Computed values

Compound	System	Theory	Result
gas-phase protolysis MoHCp(CO)3 + N2H4 → Mo(NH2NH)Cp(CO)3 + H2	-	ωB97X-D3(BJ)	first reactant's reacting Mo–H bond length 1.70 angstrom; Mayer's bond order for the reacting molybdenum-hydrogen bond in the first-listed reactant 0.72; Hirshfeld charge q_Mo in reactant 1 0.30 e; length of the reacting H–N bond in the second reactant 1.02 angstrom; BO_Mayer(H–N) of the reacting bond in reactant 2 0.99
gas-phase protolysis MoH2Cp2 + (CH3)2NNH2 → MoH(CH3N(CH3)NH)Cp2 + H2	-	ωB97X-D3(BJ)	first reactant's reacting Mo–H bond length 1.67 angstrom; Mayer's bond order for the reacting molybdenum-hydrogen bond in the first-listed reactant 0.84; Hirshfeld charge q_Mo in reactant 1 0.35 e; length of the reacting H–N bond in the second reactant 1.01 angstrom; BO_Mayer(H–N) of the reacting bond in reactant 2 0.99
reactant complex of the gas-phase reaction MoH2Cp2 + Si(OCH3)(OSiH3)3 → MoH(OSi(OSiH3)3)Cp2 + CH4	singlet; second reactant: a molecular model of a methoxy group; surface modeled: silica	ωB97X-D3(BJ)	interatomic distance R(Mo-H) for the bond cleaved during the reaction 1.67 angstrom; Mayer bond order of the reaction's scissile Mo–H bond 0.80; interatomic distance R(C-O) for the bond cleaved during the reaction 1.42 angstrom; Mayer bond order of the reaction's scissile C–O bond 0.86; Mo–O distance (bond formed in the reaction) 4.25 angstrom; Mayer bond order (MBO) of the Mo–O bond created during the reaction 0.00